Calculated properties

PET-OMAD-S (machine-learned potential) predicts that LaRuIn (space group P$\bar{6}$2m) has a volume per atom of 22 Å³ per atom. vdW-DF3-opt1 gives palladium at the nickel position (Pd$_{Ni}$) in Pt$_3$NiCuAl$_3$ (space group R3) (site fraction 1/4) a density of electronic states g(E) within roughly 0.4 eV on either side of the Fermi level of 0.406 states/eV per atom. optB88-vdW predicts that a V$_4$Rh$_4$Co(001) slab (space group I4/mmm) (7.3 Å thick film) has a work function φ of 4.3 eV. DFT (r2SCAN) predicts that CuNiV$_2$O$_7$ (space group Cc) (remark: doubtful: two programs disagree under PBEsol) has an alloy formation enthalpy from the C2/c parent compounds Cu$_2$V$_2$O$_7$ and Ni$_2$V$_2$O$_7$ of 0.854 meV atom⁻¹. r²SCAN+rVV10 gives cadmium at the indium position (Cd$_{In}$) (site 1 of 4) in In$_4$Ga$_4$P$_7$As (space group Cm) (site fraction 1/12) a theoretical widest gap in the density of states around E$_F$ of 0.960 eV and a theoretical HOMO-LUMO gap of 0.000 eV. DFT (r2SCAN) gives a Cu$_2$TeSe$_3$(010) slab (space group Cc) (5.7 Å thick film) an ionization potential of 4.9 eV. DFT (r2SCAN) predicts that a Hf$_2$Nb$_2$Zn(101) slab (space group I4/mmm) (9.8 Å thick film) has a surface energy γ of 2.4 J m⁻². DFT (r2SCAN) predicts that a neutral zinc-on-gallium antisite defect (Zn$_{Ga}$) in Sc$_4$RhZnGa$_2$ (space group R$\bar{3}$m) (supercell of 32 atoms) has an average outward breathing displacement of the defect's nearest neighbours of -0.007 angstrom and a largest displacement of a host atom of 0.110 angstrom. hybrid DFT (HSE06) predicts that boron at the silicon position (B$_{Si}$) (site 1 of 2) in Ta$_2$MoSi$_2$C$_5$ (space group P3m1) (site fraction 1/8) has a density of electronic states g(E) within roughly 0.4 eV on either side of the Fermi level of 0.338 states/eV per atom. HISS predicts that U$_2$Ir$_2$Sn (space group P4/mbm) has a magnetic moment per atom of 0.9 μB per atom. MS2 predicts that Si substituting for N (next to 3 In and 1 Sc) in Sc2In3AlN6 (space group P31m) (1 in 18) has a total magnetization of the cell of 1 μB and a maximum local spin moment of 0.171 μB. vdW-DF2 predicts that a neutral titanium-on-niobium antisite defect (Ti$_{Nb}$) (8-fold site) in Ti$_4$Nb$_3$Pd (space group Pmmm) (supercell of 32 atoms) has a density of electronic states g(E) within roughly 0.4 eV on either side of the Fermi level of 1.424 states/eV per atom. DFT (r2SCAN) predicts that Zr$_2$Rh$_2$InGa (space group Amm2) has a volume per atom of 18 Å³ per atom. PET-OMat-S (machine-learned potential) predicts that V$_{10}$MnCuSi$_4$ (space group I$\bar{4}$2m) has a volume per atom of 13 Å³ per atom. PET-OMat-S (machine-learned potential) predicts that an YNi$_2$Zn(001) slab (space group Pmma) (19.6 Å thick film) has a surface energy γ of 0.8 J m⁻². DFT (PBEsol) gives germanium at the gallium position (Ge$_{Ga}$) in NiGaSn (space group F$\bar{4}$3m) (site fraction 1/8) a density of electronic states g(E) within roughly 0.4 eV on either side of the Fermi level of 0.357 states/eV per atom.